First-principles data

Task: estimate the GGA-PBE result for a N_{O} center (site 1 of 4) in trigonal ordered Mg0.25Zn0.75O [P3m1, trigonal] (sublattice concentration 1/16).
Answer: substitution energy 4.8 eV